Ir-Ni-Au compound Ir4NiAu (No. 123) | PBEsol (remark: without LO-TO splitting) | highest-frequency Γ mode without LO–TO splitting 240 cm-1
Ba-Ca-Zn-Al compound BaCaZn2Al2 (No. 164) | r2SCAN | atomic volume 25.2 Å³ per atom
Li2PRbS2Se2 (No. 42) | PBEsol | Hill-averaged shear modulus G_H 12.94 GPa | E_VRH 33.50 GPa | highest zone-center phonon frequency of the computed cell 533.9 cm-1 | formation energy referenced to the I-42m phases of Li2RbPS4 and Li2RbPSe4 3.916 meV/atom | Poisson's ratio (Voigt–Reuss–Hill average) 0.295 | polycrystalline longitudinal sound velocity 3.770 km s⁻¹
Se2Te5Zn7 (No. 160) | Stillinger-Weber (force field) | Hill-averaged shear modulus G_H 26.86 GPa | E_VRH 71.01 GPa | elastic constant C11 108.0 GPa | elastic constant C12 51.44 GPa | elastic constant C13 44.03 GPa | elastic constant C33 104.0 GPa